With HSE06, we obtain for interstitial H in a stack of orthorhombic Hf0.5Zr0.5O2 between W(001) electrodes (3.0 Å inside the electrode from interface 1, 7.5×10¹³ per cm²) (remark: one site in one model) a Q_Bader(H) of -0.58 e. With r²SCAN+rVV10, we obtain for hydrogen on the sulfur site in wurtzite CdS a QTAIM charge of the H atom with the defect in the +1 charge state of -0.41 e and a QTAIM charge of the H atom with the defect in the -1 charge state of -0.40 e. Calculations on interstitial H in a stack of orthorhombic Hf0.5Zr0.5O2 between TiN(111) electrodes (2.6 angstrom beneath interface no. 1 within the electrode, 6.3×10¹³ per square centimetre) with PBEsol (remark: one site in one model) yield a Q_Bader(H) of -0.36 e. Calculations on interstitial H in a stack of amorphous HfO2 between Ru(0001) electrodes (3.2 Å inside the electrode from interface 1, 10.5×10¹³ per cm²) with LAK (remark: one site in one model) yield a Q_Bader(H) of -0.31 e. With HSE06, we obtain for interstitial hydrogen in an amorphous Al2O3 stack between TiN(001) electrodes (3.6 angstrom beneath interface no. 2 within the electrode, 8.6×10¹³ per square centimetre) (remark: one site in one model) a Q_Bader(H) of 0.20 e. With r²SCAN+rVV10, we obtain for a hydrogen interstitial defect in alpha-SnO a QTAIM charge of the H atom with the defect in the +1 charge state of -0.35 e. Calculations on a hydrogen interstitial defect in rutile SnO2 with r²SCAN yield a QTAIM charge of the H atom with the defect in the +1 charge state of 0.62 e. Calculations on hydrogen on the oxygen site in ordered Hf0.5Zr0.5O2 (space group P21) (ordered alloy structure, 2a position with a local environment of 2 Zr, 1 Hf and 1 O, site–neighbour distances averaging 2.21 Å) with r²SCAN (remark: this charge state isn't settled) yield a QTAIM charge of the H atom with the defect in the -2 charge state of -0.71 e and a QTAIM charge of the H atom with the defect in the -3 charge state of -0.84 e. With r²SCAN, we obtain for a hydrogen interstitial defect in ordered Ga0.125Al0.875N (space group Cm) (chemically ordered alloy) a QTAIM charge of the H atom with the defect in the +1 charge state of 0.24 e and a QTAIM charge of the H atom with the defect in the -1 charge state of -0.88 e. Calculations on interstitial H in alpha-quartz GeO2 (space group P3121) with r²SCAN (remark: this charge state isn't settled) yield a QTAIM charge of the H atom with the defect in the +1 charge state of 0.66 e and a QTAIM charge of the H atom with the defect in the -1 charge state of -0.33 e. Calculations on a hydrogen interstitial defect in diamond cubic Si (space group Fd-3m) with r²SCAN (remark: may be far off, from a poor partition) yield a QTAIM charge of the H atom with the defect in the +1 charge state of -0.79 e and a QTAIM charge of the H atom with the defect in the -1 charge state of -0.55 e. With r²SCAN+rVV10, we obtain for a hydrogen interstitial defect in cristobalite-like GeSe2 (space group I-42d) a QTAIM charge of the H atom with the defect in the +1 charge state of 0.03 e and a QTAIM charge of the H atom with the defect in the -1 charge state of -0.06 e. With r²SCAN+rVV10, we obtain for H on Se's site in 2H-WSe2 (space group P63/mmc) (remark: this charge state isn't settled) a QTAIM charge of the H atom with the defect in the -1 charge state of -0.40 e. Calculations on H on O's site in hexagonal La2O3 (space group P-3m1) (on the 1a site with 6 La + 6 O neighbours at a mean 2.94 Å) with r²SCAN yield a QTAIM charge of the H atom with the defect in the +1 charge state of -0.70 e. Calculations on hydrogen on the oxygen site in rutile (TiO2) with r²SCAN yield a QTAIM charge of the H atom with the defect in the +1 charge state of -0.60 e. With PBEsol, we obtain for interstitial H in a stack of monoclinic HfO2(010) between TiN(001) electrodes (3.1 Å inside the electrode from interface 1, 9.4×10¹³ per cm²) (remark: one site in one model) a Q_Bader(H) of -0.32 e.